Calculated properties

Formula & Space group & Theory & Result \\
\hline
AuCu3-type In₃U & - & r²SCAN & stiffness matrix element C11 119 GPa; stiffness matrix element C12 44.6 GPa; stiffness matrix element C44 48.9 GPa \\
F₃O₃V₂ & C2, monoclinic & r2SCAN+U & magnetization M 0.00 μB per atom \\
Ca₂Pt₄Si₃Sn & P4̄m2, tetragonal & r²SCAN & D(EF) with spin-orbit interaction 0.38 per eV per atom \\
CaSe₄ThTl₂ & P2/m, monoclinic & r2SCAN+rVV10 & atomic volume 30.2 Å³/atom \\
Ga₂Ni₃Sr & P6/mmm, hexagonal & r²SCAN & principal component of the electric field gradient at the strontium site 5.40 ×10²¹ V/m²; η of the EFG at Sr 0.00; magnitude of the Sr quadrupole coupling constant 39.9 MHz; highest pure quadrupole resonance frequency of strontium 6.64 MHz; principal component of the electric field gradient at the nickel site 0.17 ×10²¹ V/m²; η of the EFG at Ni 0.11 \\
C₁₈H₁₀Cl₂O₂ & P1̄, triclinic & r2SCAN+rVV10 shifted to the HSE06 gap & n(0) 1.90; ε∞ 3.59; 589 nm refractive index 1.98; zero-frequency electronic birefringence Δn(0) 0.324; 589 nm birefringence 0.403; Abbe number 12 \\
Zr2As3Se & P4mm & r²SCAN & unscreened Drude plasma frequency ħω_p 4.80 eV; minimum unscreened ħω_p over polarizations 1.23 eV; position of the lowest plasmon resonance 18.98 eV; solar absorptance αs (opaque) 47 %; daylight transmittance of a 10 nm film 21 %; hyperbolic bandwidth 0.57 eV \\
CuCrZrS4 & P2/m & r²SCAN & mean Bader charge on copper atoms 0.68 e; mean Bader charge on chromium atoms 1.37 e; mean Bader charge on zirconium atoms 2.15 e; mean Bader charge on sulfur atoms -1.05 e \\